Computed values

formula  symmetry  system  theory  result
ordered In0.25Ga0.75N  Cm  Ga-site Pt  the study of a defect (r²SCAN, against HSE06's band edges)  defect formation energy for a midgap Fermi level, minimized over the allowed atomic chemical potentials 6.09 eV; mid-gap defect formation energy minimised over sites and allowed chemical potentials 6.00 eV
ordered Mg0.5Cd0.5S  P-4m2  Mg-site Tl  the study of a defect (r²SCAN, against HSE06's band edges)  defect formation energy for a midgap Fermi level, minimized over the allowed atomic chemical potentials 0.27 eV
ZnBeS2  R3m  Ge on S's site  the study of a defect (r²SCAN, against HSE06's band edges)  defect formation energy for a midgap Fermi level, minimized over the allowed atomic chemical potentials 2.96 eV; mid-gap defect formation energy minimised over sites and allowed chemical potentials 2.96 eV
S4N2  P4_2nm  N-site C  the study of a defect (r²SCAN+rVV10, against HSE06's band edges)  defect formation energy for a midgap Fermi level, minimized over the allowed atomic chemical potentials 0.22 eV
ordered CuAlSe1.5S0.5  C2  Al-site Fe  the study of a defect (r²SCAN, against HSE06's band edges)  defect formation energy for a midgap Fermi level, minimized over the allowed atomic chemical potentials 0.26 eV
Ag2CdSnSeS3  Cm  Fe on Ag's site  the study of a defect (r²SCAN+rVV10, against HSE06's band edges)  defect formation energy for a midgap Fermi level, minimized over the allowed atomic chemical potentials 0.54 eV
o-Zr3N4  -  Zr-site Sb  the study of a defect (r²SCAN, against HSE06's band edges)  defect formation energy for a midgap Fermi level, minimized over the allowed atomic chemical potentials 2.32 eV
ordered InSb0.25As0.75  P-43m  interstitial Cu  the study of a defect (r²SCAN+rVV10, against HSE06's band edges)  defect formation energy for a midgap Fermi level, minimized over the allowed atomic chemical potentials 0.81 eV; midgap interstitial formation energy E_form relative to the elemental phase 0.81 eV
Ag2MgGeO4  I-4  interstitial Mg  the study of a defect (r²SCAN, against HSE06's band edges)  defect formation energy for a midgap Fermi level, minimized over the allowed atomic chemical potentials 2.63 eV; midgap interstitial formation energy E_form relative to the elemental phase -3.25 eV
Ag2GeSe2S  Cmc21  interstitial Mg  the study of a defect (r²SCAN+rVV10, against HSE06's band edges)  defect formation energy for a midgap Fermi level, minimized over the allowed atomic chemical potentials 1.77 eV; midgap interstitial formation energy E_form relative to the elemental phase -1.20 eV
Zn8Se7S  F-43m  Ge on S's site  the study of a defect (r²SCAN, against HSE06's band edges, with one trapped carrier's self-interaction removed)  defect formation energy for a midgap Fermi level, minimized over the allowed atomic chemical potentials 2.17 eV; mid-gap defect formation energy minimised over sites and allowed chemical potentials 2.17 eV
ordered CdSn0.5Si0.5As2  I-4  Sn-site Rh  the study of a defect (r²SCAN+rVV10, against HSE06's band edges)  defect formation energy for a midgap Fermi level, minimized over the allowed atomic chemical potentials 2.42 eV; mid-gap defect formation energy minimised over sites and allowed chemical potentials 2.42 eV
wurtzite InP  P6_3mc  In-site Cu  the study of a defect (r²SCAN, against HSE06's band edges)  defect formation energy for a midgap Fermi level, minimized over the allowed atomic chemical potentials 1.49 eV
ordered GeSe0.75S0.25  Pmn2_1  S-site N  the study of a defect (r²SCAN, against HSE06's band edges)  defect formation energy for a midgap Fermi level, minimized over the allowed atomic chemical potentials 1.54 eV
BaNb2O6  C2221  Ag on Ba's site  the study of a defect (r²SCAN, against HSE06's band edges)  defect formation energy for a midgap Fermi level, minimized over the allowed atomic chemical potentials 0.59 eV
ordered CdSn0.5Si0.5P2  I-4  Sn-site Al  the study of a defect (r²SCAN, against HSE06's band edges)  defect formation energy for a midgap Fermi level, minimized over the allowed atomic chemical potentials 0.10 eV
Li2TaNbO6  R3  Zr on Ta's site  the study of a defect (r²SCAN, against HSE06's band edges, with one trapped carrier's self-interaction removed)  defect formation energy for a midgap Fermi level, minimized over the allowed atomic chemical potentials 0.56 eV
ordered Na1.5Li0.5HfS3  C2/m  Hf-site Sc  the study of a defect (r²SCAN, against HSE06's band edges)  defect formation energy for a midgap Fermi level, minimized over the allowed atomic chemical potentials -0.03 eV
Sn2Ag3Ge3P6  I-43m  interstitial Zn  the study of a defect (r²SCAN, against HSE06's band edges)  defect formation energy for a midgap Fermi level, minimized over the allowed atomic chemical potentials 2.80 eV
TeSe6Cl2  C2/c  Te-site Sb  the study of a defect (r²SCAN+rVV10, against HSE06's band edges)  defect formation energy for a midgap Fermi level, minimized over the allowed atomic chemical potentials 0.85 eV
AlCdAsSe  R3m  Cd-site K  the study of a defect (r²SCAN+rVV10, against HSE06's band edges, with one trapped carrier's self-interaction removed)  defect formation energy for a midgap Fermi level, minimized over the allowed atomic chemical potentials 2.41 eV
Hg2MgS3  Imm2  interstitial Cl  the study of a defect (r²SCAN+rVV10, against HSE06's band edges)  defect formation energy for a midgap Fermi level, minimized over the allowed atomic chemical potentials 1.25 eV; midgap interstitial formation energy E_form relative to the elemental phase -0.40 eV
Ga3Cu3Te4Se2  C2  Cu-site Mg  the study of a defect (r²SCAN+rVV10, against HSE06's band edges)  defect formation energy for a midgap Fermi level, minimized over the allowed atomic chemical potentials 0.79 eV
α-As4S4  -  S-site Ge  the study of a defect (r²SCAN+rVV10, against HSE06's band edges)  defect formation energy for a midgap Fermi level, minimized over the allowed atomic chemical potentials 1.65 eV